Computed values

Calculations on Zr₂TeI₂ in P6̄2c, No. 190 with rev-vdW-DF2 yield a magnetic moment of 0.00 Bohr magnetons per atom.

With r²SCAN, we obtain for CsPa₃O₂N₄ (0001) in P3̄m1, No. 164 (remark: may be polar) a surface energy σ of 0.95 J/m².

Calculations on Ba₃₅GdInGe₁₅O₄ in Pm, No. 6 with r²SCAN yield a mean atomic volume of 36.3 Å3/atom.

With r²SCAN, we obtain for V13S24 in P-31m a particle elongation (Gibbs–Wulff construction) of 1, a degree of flatness of the equilibrium particle shape of 1.73, an area fraction of the dominant facet family in the Wulff shape of 50 %, a Wulff-shape surface energy Σγ_hkl A_hkl/ΣA_hkl of 0.31 J/m², an E_f of a 5 nm nanoparticle of -1.024 eV per atom and an equilibrium crystal shape (ECS) sphericity Ψ of 0.87.

Calculations on barium nitride (Ba₆N) in Pnma, No. 62 with r2SCAN+D3 yield a mean atomic volume of 51.6 Å3/atom.

Calculations on yttrium vanadium oxide (Y₂V₂O₇) in Fd3̄m, No. 227 with harmonic phonons (r2SCAN+U, with PBEsol+U's Born charges) yield a minimum Γ-point optical phonon frequency using r2SCAN with a Hubbard U correction (imaginary modes negative) of 64 cm^-1, an ω_max(Γ) (r2SCAN+U, no LO-TO splitting) of 744 cm^-1, a lowest phonon frequency at cell-doubling wave vectors (r2SCAN+U, negative if imaginary) of -189 cm^-1, a frequency of the most unstable phonon mode from r²SCAN+U (negative, or 0 if all modes are stable) of -189 cm^-1 and an upper limit of the r²SCAN+U phonon spectrum of 764 cm^-1.

With r2SCAN+rVV10, we obtain for Al2SbAs in C2 a shear modulus μ of 38 GPa and an elastic modulus of 95 GPa.

With r2SCAN+U, we obtain for the (011) surface of cesium molybdenum oxide (Cs₃MoO₅) in Ibam, No. 72 (on: anion) an energy of adsorption E_ad of H bound to an anion of -2.73 eV.

Calculations on Sc₆B₈NF in P3m1, No. 156 with r2SCAN, with faces that a learned potential relaxed and DFT didn't yield a 5 nm particle formation energy from slabs optimized with a machine learning potential rather than DFT of -1.160 eV per atom.

Calculations on francium dysprosium selenide (FrDySe₂) in R3̄m, No. 166 with HSE (remark: 4f levels left out) yield a calculated energy gap of 2.54 eV.

Calculations on La9C56 in C2/m with r2SCAN+rVV10 yield a particle elongation (Gibbs–Wulff construction) of 1.06, a degree of flatness of the equilibrium particle shape of 2.68, an area fraction of the dominant facet family in the Wulff shape of 34 %, a Wulff-shape surface energy Σγ_hkl A_hkl/ΣA_hkl of 1.52 J/m², an E_f of a 5 nm nanoparticle of 0.012 eV per atom and an equilibrium crystal shape (ECS) sphericity Ψ of 0.79.

With RPBE, we obtain for Ti₆Pt₇Ge₃As₄ in R3, No. 146 (compare: mixture) a volume calculated with the RPBE functional of 19.10 Å3/atom and a RPBE enthalpy of formation ΔH_f at 0 K of -0.748 eV per atom.